Computed values

According to r2SCAN, orthorhombic Ca2CdSb2 (001) (space group Pnma) (8.7 Å thick film) has a specific surface energy of 0.6 J/m2.

According to r2SCAN, v_{Na}⁰ in rhombohedral As2Cs3Na3 (space group R-3m) (simulation box of 32 atoms) has a net spin magnetization integrated over the cell of 1 μ_B and a largest on-site spin moment of 0.275 μ_B.